Calculated properties

Compound; Space group; System; Method; Remark; Result
cubic Au; Fm3̄m, #225; under biaxial strain of +2% in the (001) plane; r²SCAN; doubtful; energy relative to the unstrained cell -0.005 meV/atom
Al; Fm-3m; -1.5% biaxial strain in the (001) plane; r²SCAN; doubtful: the k-mesh, or the interpolation on it, may be too coarse; "energy relative to the unstrained cell 4.831 meV/atom; mean in-plane stress, positive in tension -3.047 GPa"
3C-SiC; F4̄3m, #216; (001) biaxial strain, ε∥ = -3.6%, ε⊥ = 0; LDA; -; "energy relative to the unstrained cell 47.84 meV/atom; mean in-plane stress, positive in tension -22.63 GPa"
gamma-TiAl; P4/mmm, #123; under biaxial strain of -1.5% in the (001) plane; r²SCAN; doubtful; energy relative to the unstrained cell 4.490 meV/atom
hexagonal La₂O₃; -; uniaxial [0001] strain of -1.2%; PET-MAD-S 1.6 (machine-learned potential); -; "energy relative to the unstrained cell 0.517 meV/atom; uniaxial stress, positive in tension -0.872 GPa"
tetragonal SnGeSi₄; I4̄m2, #119; under biaxial strain of +4.5% in the (001) plane; GGA-PBEsol; -; "energy relative to the unstrained cell 34.92 meV/atom; mean in-plane stress, positive in tension 5.216 GPa"
RbN3; P4/mmm; +1.5% biaxial strain in the (100) plane; GGA-PBEsol; -; "energy relative to the unstrained cell 1.283 meV/atom; mean in-plane stress, positive in tension 0.831 GPa"
α-GeTe; R3m; +1.6% biaxial strain in the (0001) plane; SCAN; -; "energy relative to the unstrained cell 4.009 meV/atom; mean in-plane stress, positive in tension 1.547 GPa"
monteponite (CdO); -; under biaxial strain of +1.5% in the (111) plane; PBE+D3(BJ); -; "energy relative to the unstrained cell 3.515 meV/atom; mean in-plane stress, positive in tension 2.728 GPa"
wurtzite AlN; -; uniaxial [11̄00] strain of +1.2%; MACE-MPA-0+D3(BJ) (machine-learned potential); -; "energy relative to the unstrained cell 1.400 meV/atom; uniaxial stress, positive in tension 3.613 GPa"
rock-salt KF; -; (001) biaxial strain, ε∥ = +3%, ε⊥ = 0; PET-OMat-S (machine-learned potential); -; "energy relative to the unstrained cell 7.334 meV/atom; mean in-plane stress, positive in tension 1.780 GPa"
tetragonal ordered AlP₀.₅As₀.₅; P4̄m2, #115; under biaxial strain of +1.5% in the (001) plane; PET-MAD-S 1.6 (machine-learned potential); -; "energy relative to the unstrained cell 3.380 meV/atom; mean in-plane stress, positive in tension 1.640 GPa"
trigonal GaBPSb; P3m1, #156; (0001) biaxial strain, ε∥ = +4.5%, ε⊥ = 0; MACE-MPA-0+D3(BJ) (machine-learned potential); -; "energy relative to the unstrained cell 45.59 meV/atom; mean in-plane stress, positive in tension 7.211 GPa"
zinc-blende GaP; F4̄3m, #216; under biaxial strain of +1.5% in the (001) plane; GFN1-xTB (tight binding); -; "energy relative to the unstrained cell 3.261 meV/atom; mean in-plane stress, positive in tension 1.519 GPa"
cubic GaAs; -; -1.5% strain along the [110] axis, no transverse cell relaxation; PET-OMat-S (machine-learned potential); -; "energy relative to the unstrained cell 2.032 meV/atom; uniaxial stress, positive in tension -1.838 GPa"
wurtzite ZnO; P6₃mc, #186; (0001) biaxial strain, ε∥ = +2.25%, ε⊥ = 0; Tersoff (force field); -; "energy relative to the unstrained cell 11.70 meV/atom; mean in-plane stress, positive in tension 6.755 GPa"
NaYSe2; R-3m; -0.8% biaxial strain in the (0001) plane; PET-OMAD-S (machine-learned potential); -; "energy relative to the unstrained cell 0.959 meV/atom; mean in-plane stress, positive in tension -0.766 GPa"
trigonal MgGeN₂; P3m1, #156; under biaxial strain of +3% in the (0001) plane; PET-OMAD-S (machine-learned potential); -; "energy relative to the unstrained cell 18.73 meV/atom; mean in-plane stress, positive in tension 7.870 GPa"
Li; Fm-3m; +2.4% biaxial strain in the (110) plane; SevenNet-l3i5 (machine-learned potential); -; "energy relative to the unstrained cell 1.552 meV/atom; mean in-plane stress, positive in tension 0.518 GPa"
cubic AlAs; -; +1.6% strain along the [001] axis, no transverse cell relaxation; revPBE; -; "energy relative to the unstrained cell 1.919 meV/atom; uniaxial stress, positive in tension 1.608 GPa"
zinc-blende CdTe; F4̄3m, #216; under biaxial strain of +1.5% in the (001) plane; PET-OMAD-S+D3(BJ) (machine-learned potential); -; "energy relative to the unstrained cell 1.598 meV/atom; mean in-plane stress, positive in tension 0.516 GPa"
hexagonal InN; -; under biaxial strain of +4.5% in the (0001) plane; PET-OMAD-S (machine-learned potential); -; "energy relative to the unstrained cell 43.37 meV/atom; mean in-plane stress, positive in tension 9.250 GPa"
chalcopyrite NaPN₂; -; under biaxial strain of +3% in the (001) plane; PET-OMAD-S (machine-learned potential); -; "energy relative to the unstrained cell 12.16 meV/atom; mean in-plane stress, positive in tension 6.110 GPa"
trigonal AlB₂N₂P; P3m1, #156; under biaxial strain of +1.5% in the (0001) plane; GGA-PBE; -; "energy relative to the unstrained cell 5.768 meV/atom; mean in-plane stress, positive in tension 6.256 GPa"